Simulation summary

- trigonal Ba₃ScSn₂O₉ (space group P3̄m1, trigonal): r2SCAN log moment slope with log volume 0.31, hydrostatic bulk modulus 146 GPa